Within LAK on r²SCAN geometries, an O atom (bonded to 1 Ga and 2 Zn; 2.87 Å from the defect) at an O vacancy holding one H (charge -1; as H on metal; the missing O was bonded to 2 In and 1 Ga; nearest metals Ga at 2.0 Å, In at 2.6 Å, In at 2.9 Å, Ga at 2.9 Å and Zn at 3.3 Å) in low-density amorphous InGaZnO4 (5.53 g/cm³) (remark: such values missed their lab check; a learned potential made the glass; metals trap two of the electrons, and in HSE06 such forms are almost never as stable as charge +1) is found to have a ¹⁷O quadrupolar coupling constant C_Q of 3.57 MHz. gaseous RuMeCl2⁺ (triplet, cation of: dichloro(methyl)ruthenium) was studied in ωB97M-V//ωB97X-D3(BJ) (remark: the singlet is spin-contaminated, so the true gap is probably about twice this; a ground state's spin is unsure), where its singlet–triplet splitting ΔEST (singlet minus triplet, no ZPE) equals 0.31 eV. Within r²SCAN+rVV10, the reaction C6H11O* + H2O → C6H12O + OH* at a full inhibitor layer of 3-hexyne (bound by hexyne + H* → C6H11*; 2.8 per nm²) on Cu2O(100) with bridging OH at an areal density of 5.6/nm², standing in for copper's native oxide (1.43 nm² supercell) (remark: the reference surface relaxed to a lower form) is found to have a partial charge of the reacting H atom at the transition state from Bader analysis of 0.65 e. Within r²SCAN on r²SCAN+rVV10 geometries, an I atom (in H2ISi; bonded to Si, and to Ta of the surface) of reacted SiH2I2 (split into H2ISi (on Ta) and I (on Ta)) on clean (100) facet of the cubic polymorph of TaN (distorted structure) (adsorbed at an areal density of 0.65/nm²) (remark: the thin slab distorts; the surface is metastable, as it has a lower form; other products may be lower) is found to have a Q_Bader of I (ground state) of -0.51 e, a Bader atomic charge q(I) in the core-hole final state, hole charge counted of 0.02 e and a ΔN_Bader of the adsorbate (core-hole state minus ground state, overestimates charge transfer) of 0.54. AlMe2Cl adsorbed on β-Si3N4(0001) with 6.0 Si-H and 6.0 NH per nm² (coverage 0.67 per nm², intact) was studied in rev-vdW-DF2//r²SCAN+rVV10 (remark: not checked against measurements), where its adsorption energy referenced to ½ [Me2AlCl]2 equals -0.38 eV. [Cr(NH3)4(OH)(H2O)]²⁺ in aqueous solution (quartet state, octahedral geometry) was studied in B3LYP-D4/C-PCM with no outer waters, where its shortest bond length from Cr to ammonia equals 2.071 Å, its longest bond length from Cr to ammonia equals 2.124 Å, its Cr–OOH distance equals 1.897 Å and its Cr–O(water) bond distance equals 2.080 Å. Within r²SCAN+rVV10, the etch step F2(g) → 2 F (together on 1 Se) (F2 breaking its F-F bond) on monolayer WSe2 (1.51 nm² surface cell) is found to have a zero-point correction to ΔEr, infinitely separated reactants to product of 0.04 eV. One HCl molecule in reduced-density amorphous SiO2 (one amorphous cell, at its Si8O8 ring bottleneck, nearest atom 2.35 Å from the center in the gas-free matrix, minimum penetrant–matrix distance H–O 1.83 Å) was studied in transition-state theory on r²SCAN+rVV10 (remark: not checked against measurements; the glass is a bond-switching model; the top is approximate, as no saddle converged; uncertain by an order of magnitude or more; a real film may be far more permeable), where its log10 of that cell's dilute-gas permeability in mol/(m s Pa) at 200 °C equals -23.0, its log10 of that cell's dilute-gas permeability in mol/(m s Pa) at 400 °C equals -20.7 and its log10 of that cell's dilute-gas permeability in mol/(m s Pa) at 900 °C equals -18.3. Within RPA, Mo(110) under a methylated silica monolayer that faces it with 4 methyl groups per Si8O12 cell (as a model for low-κ dielectrics) (remark: not checked against measurements; an idealized interface; sensitive to the k-points) is found to have an interfacial adhesion energy of 0.103 J/m^2. Within r²SCAN+rVV10, w-Ga0.75Sc0.25N:Y with Y at 12.5% of cation sites (zero stress, one Ga30Sc12Y6N48 special quasirandom structure (SQS)) is found to have a mean Bader net atomic charge on gallium of 1.63 e, a mean Bader net atomic charge on yttrium of 1.99 e, a mean Bader net atomic charge on scandium of 1.89 e and a mean Bader net atomic charge on nitrogen of -1.74 e. The etch step NF3(g) → 2 F (each on 1 Zr) + F (on 2 Zr) + N (on 1 O), which forms NO, where the NO is held as a cation (NF3 breaking its N-F bond) on clean monoclinic ZrO2(-111) surface (1.33 nm² surface cell) was studied in transition-state theory on HSE06-D3(BJ)//r²SCAN+rVV10 (remark: not checked against measurements), where its log10 of the rate per vacant site in s⁻¹ for barrier crossing from the gas phase, 1 Torr and 25 °C equals -3.4, its log10 of the rate per vacant site in s⁻¹ for barrier crossing from the gas phase, 1 Torr and 250 °C equals -1.3, its log10 of the rate per vacant site in s⁻¹ for barrier crossing from the gas phase, 1 Torr and 600 °C equals 0.1, its base-10 logarithm of the forward rate constant in s⁻¹ at 25 °C, with the adsorbed state as the initial state equals 2.1, its base-10 logarithm of the forward rate constant in s⁻¹ at 250 °C, with the adsorbed state as the initial state equals 6.4 and its base-10 logarithm of the forward rate constant in s⁻¹ at 600 °C, with the adsorbed state as the initial state equals 8.8. The removal of one surface atom as H2S(g) on H/ML-MoS2 at 2.9 H per nm² (1.40 nm² surface cell) was studied in RPBE//r²SCAN+rVV10 (remark: not checked against measurements; an upper bound), where its ΔE_removal at the most favorable site found, with any ligands drawn from the surface equals -3.15 eV. Bis(dimethylamino)dimethylsilane adsorbed on OH-terminated amorphous Al2O3 (7.2 OH nm⁻²) (1.11 nm² supercell) was studied in r²SCAN+rVV10 (remark: one patch of a glass that a learned potential made; the slab has a lower form), where its closest N···Al contact, N of the molecule to Al of the surface equals 2.14 Å, its closest N···H contact, N of the molecule to H of the surface equals 1.72 Å, its maximum relative elongation of the molecule's Si–N bonds on adsorption equals 6 % and its Bader net charge of the adsorbate equals 0.06 e. Within transition-state theory on ωB97M-V//PBE0-D3(BJ), the gas-phase reaction ZrCp2(OiPr)2 → ZrCp2H(OiPr) + Me2CO (remark: not checked against measurements) is found to have a log10 of the HPL rate constant k∞ in s⁻¹ at 200 °C of -9.4, a log10 of the HPL rate constant k∞ in s⁻¹ at 300 °C of -5.4 and a log10 of the HPL rate constant k∞ in s⁻¹ at 400 °C of -2.6. Within harmonic transition-state theory on optB88-vdW//rev-vdW-DF2, the dissociation step *Al(CH3)2F → *Al(CH3)F + *CH3 on the (110) facet of IrAl terminated by both Al and Ir (remark: the same calculation in rev-vdW-DF2 missed its lab check on barriers) is found to have a log₁₀ of the forward rate constant kf (s⁻¹) at 200 °C of 10.8, a log₁₀ of the forward rate constant kf (s⁻¹) at 300 °C of 11.3, a log₁₀ of the forward rate constant kf (s⁻¹) at 400 °C of 11.6, a log10 kb (s⁻¹ per site, unit coverages) at 300 °C of 8.1 and a log10 of the reaction probability per gas-surface collision at 300 °C of 0.0. ZrO2 (polar orthorhombic Pca2₁) doped with Sm on 18.8% of the cation sublattice and charge-balanced by vacancies on 4.69% of O sites (zero external stress, one Zr26Sm6O61 SQS supercell, one domain, index 1 for the long axis and 3 for the polar axis, pointing along P relative to fluorite) was studied in r²SCAN+rVV10 (remark: not checked against measurements; the polar phase is strongly distorted), where its C11 equals 303 GPa, its C22 equals 369 GPa, its C33 equals 360 GPa, its C23 equals 131 GPa, its C13 equals 93 GPa and its C12 equals 122 GPa. A Ga atom (bonded to 4 O at 1.83 to 1.93 Å) in amorphous InGaZnO_x (In/Ga/Zn molar ratio 2/3/1) (sample 2, generated by quenching, no defect introduced) was studied in r²SCAN with semicore states (remark: such values missed their lab check; a learned potential made the glass), where its gallium-71 quadrupolar coupling C_Q equals -26.6 MHz. an O vacancy near an interface of the HfO2/SiO2/Si(001) stack (0.3 Å into the Si from interface 1, the upper (001) face of Si against SiO2, total charge 0, reaction: among the atoms of Si-Si + HCl, a step that breaks Si-Si, Hf-Cl and O-H and forms Si-H, Si-Cl and Si-H) was studied in RPBE (remark: one path at one site in one model; an end point may not be fully relaxed; not checked against measurements), where its formation energy of the initial state from the neutral site and gas-phase HCl equals -0.26 eV. Within HSE06 on r²SCAN geometries, a Ga atom (bonded to 4 O at 1.81 to 1.89 Å) (the 3rd highest in coupling of 3 such) in amorphous indium gallium oxide with an atomic In:Ga ratio of 1:2 (sample 2, generated by quenching, no defect introduced) (remark: such values missed their lab check; a learned potential made the glass) is found to have a gallium-71 quadrupolar coupling C_Q of -23.4 MHz. A Mo-on-Hf substitution in zircon-type hafnium silicate was studied in r²SCAN with HSE06 band edges (remark: a further charge may be stable), where its maximum stable charge state, q_max equals 2 e. Within r²SCAN+rVV10, the reaction LaH* + 2 F* → La vacancy + LaHF2(g) at a top La atom (originally bonded to 9 F) on (0001) surface of LaF3 (1.33 nm² surface cell) (remark: not checked against measurements) is found to have an energy change on desorption of the etch product of 6.51 eV. Within B3LYP-D4/C-PCM, the intermediate formed during Mo–O scission of the MoO3 model cluster MoO2(OH)-OMoO2OH by aqueous HBr (3 further explicit waters, etchant at 1 mol/L, its parts already together, a path on which the metal first binds the new group; at this point: with the bond whole and a new group other than water on the metal) is found to have a Mo–O_LG distance (LG: leaving group) of 1.870 Å, a d(Mo–Br) of the new bond of 2.578 Å and an angle of the new bond relative to the bond to the leaving group of 146 °. Within LAK on r²SCAN geometries, an O atom (bonded to 3 In; 2.56 Å from the defect) at interstitial H (charge +1; as a hydroxyl; nearest metals In at 2.6 Å, In at 2.6 Å, In at 2.8 Å, In at 2.8 Å and In at 3.5 Å) in amorphous In2O3 (remark: such values missed their lab check; a learned potential made the glass) is found to have a ¹⁷O quadrupolar coupling constant C_Q of 4.24 MHz. CaPd5 (P6/mmm) was studied in PBEsol (remark: not checked against measurements), where its total EPC strength λ equals 0.380, its a-axis transport EPC constant equals 0.382, its transport electron-phonon coupling constant λtr along c equals 0.425 and its ωln (log-averaged phonon frequency) equals 11.3 meV. Within HSE06 + Boltzmann transport with a constant mean free path, orthorhombic Sr2Bi3 (Pnna) (r²SCAN geometry, cell setting with c < b < a) (remark: not checked against measurements; without dispersion, so weakly bound layers or chains may lie too far apart) is found to have an orbital MR (B ⊥ I, Bλ = 100 T nm, three-axis average) of 3.3 %, an orbital MR (B ⊥ I, Bλ = 1000 T nm, three-axis average) of 130 %, a three-axis-averaged longitudinal orbital magnetoresistance at Bλ = 100 T·nm of 0.94 % and a three-axis-averaged longitudinal orbital magnetoresistance at Bλ = 1000 T·nm of 9.0 %. The reaction Ti(NMe2)4 → Ti(NMe2)3* + NMe2* (Ti(NMe2)4 = tetrakis(dimethylamido)titanium) at a full inhibitor layer of bis(dimethylamino)dimethylsilane (bound by SiMe2(NMe2)2 → SiC6H17N2* + ½ H2; 1.9 per nm²), less one molecule per cell, on bare (0001) face of ruthenium (cell footprint 1.57 nm², gas pressure set to 10 Pa) was studied in transition-state theory on optB88-vdW//r²SCAN+rVV10 (remark: not checked against measurements; from a constrained structure, not a true saddle; the inhibitors move aside, over an unknown barrier; the product can fall back, so it assumes a further step that takes 1 s; the top may be a constrained point on the way into the layer; with estimated vibrations), where its log10 of the net rate per site in s⁻¹ at 150 °C, ignoring competing reactions equals -4.0, its log10 of the net rate per site in s⁻¹ at 250 °C, ignoring competing reactions equals -5.4 and its log10 of the net rate per site in s⁻¹ at 350 °C, ignoring competing reactions equals -7.8. Within HSE06, F at an interstitial site neighboring a missing Ga atom in gallium nitride (GaN) (charge -1, spin 1/2, about C1 symmetry, nucleus: N with 3 Ga at 1.91 to 1.93 Å, with the most spin) is found to have a p-projected spin magnetization within the atom's PAW sphere of 0.551 electrons. H at an interstitial site in silicon (Si) (charge 0, spin 1/2, about D3d symmetry, nucleus: Si with 4 Si at 2.36 Å, 6.64 Å from the atom with the most spin, mean of 2 alike) was studied in PBEsol on HSE06 geometries (remark: this charge is never the stable one; probably depends on the cell's size), where its local spin population from Voronoi analysis equals 0.001 electrons. ZrO2 (polar orthorhombic Pca2₁) doped with Ga on 12.5% of the cation sublattice and charge-balanced by vacancies on 3.12% of O sites ((001) film, 0% epitaxial strain, one Zr28Ga4O62 SQS supercell) was studied in r²SCAN+rVV10 (remark: not checked against measurements; the polar phase is strongly distorted), where its cell length a equals 5.262 Å, its unit-cell parameter b equals 5.043 Å and its cell parameter c equals 5.078 Å. the Y–Os pair (neutral atoms, isolated) (lowest state identified, atoms colliding head-on, vs. initial relative kinetic energy) was studied in scalar-relativistic LDA (remark: not checked against measurements), where its distance of closest approach r0 at E = 300 eV equals 0.939 Å, its distance of closest approach r0 at E = 1000 eV equals 0.705 Å and its distance of closest approach r0 at E = 3000 eV equals 0.519 Å. the gas-phase dissociative ionization e⁻ + GeCl2(NMe2) → GeCl2⁺ + NMe2 + 2 e⁻ was studied in r²SCAN-D4//ωB97X-D3(BJ) (remark: not checked against measurements), where its Eth (thermochemical, 0 K) equals 11.25 eV. O on N's site in a stack of amorphous Ta2O5 between TiN(001) electrodes with 5.2 more O per nm² (in the electrode's outer plane at interface 1, at a site bonded to 5 Ti, 8.6×10¹³ per cm²) was studied in HSE06 (remark: one site in one model), where its qB(O), the net Bader charge equals -1.40 e.